First-principles data

| Compound | Space group | Case | Functional | Result |
|---|---|---|---|---|
| RbNaO | F-43m, no. 216 | - | PBEsol | median photon energy hν for optical transitions 5.742 eV |
| TiPd2 | I4/mmm, no. 139 | ε = -3% along [001], all other strain components zero | LDA+SOC | DOS near E_F (about ±0.2 eV) 0.700 states/eV per atom; mean Fermi velocity ⟨v_F⟩ 3.169 10⁵ m/s |
| ordered Sn0.5Ge0.2Si0.3 | R3m, no. 160 | - | r2SCAN | DOS near E_F (about ±0.2 eV) 0.125 states/eV per atom |
| Ag2HgGeSe3Te | Cm | - | r2SCAN | lowest optical-branch frequency at the BZ center (negative for an imaginary mode) 13.95 1/cm |